Compound; Symmetry; Functional; E_form [eV per atom]
TiHfCO; #123; SevenNet-0 (machine-learned potential); -1.65
In2GaN3; I-4m2; PBE; -0.03
K2HgO2; #139; r2SCAN; -1.20
TiCuAl2; #123; PBEsol; -0.40